DFT results

## Ni2In-type barium dihydride
DFT-r2SCAN results
ρ_calc: 4.52 g cm⁻³
energy above the convex hull of competing phases: 20 meV per atom
cohesive energy per atom: 2.85 eV atom⁻¹
experiment: BaH2 (Pnma): density = 4.21 g/cm³ (298 K)

## AgGeSiTe4 (space group C2/c, No. 15)
r²SCAN+rVV10 results
ρ_calc: 5.43 g cm⁻³
energy above the convex hull of competing phases: 12 meV per atom
cohesive energy per atom: 3.21 eV atom⁻¹